Simulation summary

| compound | symmetry | system | theory | surface energy [J/m²] |
|---|---|---|---|---|
| Sc$_2$Au$_3$Ag (110) | P4mm, no. 99 | d$_{slab}$ = 5.0 Å | PBEsol | 1.24 |
| 9R lithium metal (0001) | - | d$_{slab}$ = 5.0 Å | MEAM (force field) | 0.36 |